{"compound": "Na2InRhSe4", "space_group": "P2/m", "method": "PET-OMat-S (machine-learned potential)", "E_mix (ref. NaRhSe2 and NaInSe2, both R-3m) [meV atom⁻¹]": 16.34}